* monoclinic Y2Sc3AlN6 (space group C2/m), pressurized to 5 GPa: PBE cell parameter a 5.620 angstrom, lattice constant b 9.627 angstrom, c-axis lattice parameter 5.596 angstrom, D_calc 4.957 g cm⁻³, average nearest-neighbor distance ⟨dNN⟩ 2.202 angstrom, shortest center-to-vertex distance in the N coordination polyhedron 2.143 angstrom
* monoclinic TaNbP2 (space group Pc), under biaxial strain of -1.5% in the (001) plane: PBEsol cell parameter a 4.617 angstrom, lattice constant b 4.618 angstrom, c-axis lattice parameter 6.171 angstrom, D_calc 9.139 g cm⁻³, average nearest-neighbor distance ⟨dNN⟩ 2.500 angstrom, shortest center-to-vertex distance in the P coordination polyhedron 2.499 angstrom
* trigonal Zn2STe (space group P3m1), pressurized to 0.5 GPa: PBE cell parameter a 4.099 angstrom, c-axis lattice parameter 6.736 angstrom, D_calc 4.921 g cm⁻³, average nearest-neighbor distance ⟨dNN⟩ 2.436 angstrom, shortest center-to-vertex distance in the S coordination polyhedron 2.346 angstrom, longest S–X distance (X = first-shell neighbor) 2.458 angstrom
* hexagonal PrRu3C2 (space group P6/mmm): PBE cell parameter a 5.532 angstrom, c-axis lattice parameter 2.877 angstrom, D_calc 10.20 g cm⁻³, average nearest-neighbor distance ⟨dNN⟩ 2.271 angstrom
* tetragonal FeSnVO6 (space group P42nm): PBE+U cell parameter a 4.688 angstrom, c-axis lattice parameter 9.157 angstrom
* trigonal InAl3P4 (space group P3m1), under biaxial strain of +1% in the (11-20) plane: PBE cell parameter a 3.987 angstrom, c-axis lattice parameter 13.17 angstrom, D_calc 2.952 g cm⁻³, average nearest-neighbor distance ⟨dNN⟩ 2.420 angstrom, shortest center-to-vertex distance in the P coordination polyhedron 2.395 angstrom, longest P–X distance (X = first-shell neighbor) 2.591 angstrom
* Ba3SiS (space group P3m1), at 2 GPa: PBEsol cell parameter a 4.934 angstrom, D_calc 4.580 g cm⁻³, average nearest-neighbor distance ⟨dNN⟩ 3.165 angstrom
* trigonal Zr2SeTe3 (space group P3m1), ordering with P3m1 symmetry, 20% of pairs unlike: PBE+D3(BJ) cell parameter a 3.818 angstrom, c-axis lattice parameter 13.31 angstrom, D_calc 6.367 g cm⁻³, average nearest-neighbor distance ⟨dNN⟩ 2.834 angstrom
* monoclinic HfSiC2 (space group Cm): PBEsol cell parameter a 5.724 angstrom, lattice constant b 3.305 angstrom, c-axis lattice parameter 22.17 angstrom, D_calc 7.332 g cm⁻³, average nearest-neighbor distance ⟨dNN⟩ 1.971 angstrom, conventional-cell β 95.09 deg
* Co3NiCu3Zn (space group P-6m2): PBEsol cell parameter a 4.974 angstrom, c-axis lattice parameter 4.141 angstrom, D_calc 9.198 g cm⁻³, average nearest-neighbor distance ⟨dNN⟩ 2.464 angstrom
* antifluorite Na2Te, +0.8% [111] uniaxial strain: PBE cell parameter a 7.350 angstrom, D_calc 2.904 g cm⁻³, average nearest-neighbor distance ⟨dNN⟩ 3.178 angstrom, shortest center-to-vertex distance in the Na coordination polyhedron 3.178 angstrom, longest Na–X distance (X = first-shell neighbor) 3.197 angstrom, average lateral strain -0.192 % [expt.: unstrained Na2Te (Fm-3m): density = 2.9 g/cm³; unstrained Na2Te (antifluorite, Fm-3m): a = 7.329 Å]
* orthorhombic GeSi3C4 (space group Pmm2): r2SCAN+rVV10 cell parameter a 2.602 angstrom, lattice constant b 2.852 angstrom, c-axis lattice parameter 12.23 angstrom, D_calc 3.749 g cm⁻³, average nearest-neighbor distance ⟨dNN⟩ 1.868 angstrom